adsorbate-free Al(111), surface Al atom (bonded to 9 Al, and to Cl of the adsorbate; 0.2 Å above the adsorbate-free surface's top heavy atom) beside the adsorbed product of the step SiH2Cl* → SiH2* + Cl* (earlier: SiH2Cl2 dissociates at its bond to Cl), coverage 0.91 per nm² | r2SCAN on r2SCAN+rVV10 geometries (remark: the product may have lower forms) | Al Bader charge (ground state): 0.75 e | QTAIM charge of Al in the presence of the core hole, including the hole's charge: -0.47 e